Calculated properties

| Compound | Case | Functional | Remark | Result |
|---|---|---|---|---|
| the reaction CH3CH2I* → CH2CH2I* + H* on Ru(0001) precovered with 9.8 CO per nm² | 1.02 nm² cell | harmonic transition-state theory on optB88-vdW//rev-vdW-DF2 | the same calculation in rev-vdW-DF2 missed its lab check on clean surfaces' barriers; an adsorbed state may be short-lived; only an estimate, as no saddle converged; further bonds break past the saddle | log10 of the backward rate constant in s⁻¹ (300 °C, per site at unit coverages) 9.3 |
| the reaction CH3OH* → CH3* + OH* on Mo(110) precovered with 2.3 (EtCp) per nm² | 1.75 nm² cell | harmonic transition-state theory on RPBE//rev-vdW-DF2 | - | log10 of the backward rate constant in s⁻¹ (300 °C, per site at unit coverages) -7.6; log10 of the reaction probability per collision from the gas (300 °C, if the layer doesn't block it) -17.3 |
| the reaction HI* → H* + I* on Rh(111) precovered with 11.9 F per nm² | 1.01 nm² cell | harmonic transition-state theory on rev-vdW-DF2 | this method missed its lab check on clean surfaces' barriers; no saddle, as the path falls straight to the products | log10 of the backward rate constant in s⁻¹ (300 °C, per site at unit coverages) 7.5 |
| the reaction CHOH* → HCO* + H* on Al/Cu-terminated θ-CuAl2(101) | - | harmonic transition-state theory on optB88-vdW//rev-vdW-DF2 | the same calculation in rev-vdW-DF2 missed its lab check on barriers; the surface itself rearranges | log10 of the backward rate constant in s⁻¹ (300 °C, per site at unit coverages) 2.5 |
| surface reaction HCN_ads → CN_ads + H_ads on NiSi(111), Ni/Si termination | - | harmonic transition-state theory on optB88-vdW//rev-vdW-DF2 | the same calculation in rev-vdW-DF2 missed its lab check on barriers | log10 of the backward rate constant in s⁻¹ (300 °C, per site at unit coverages) 4.4 |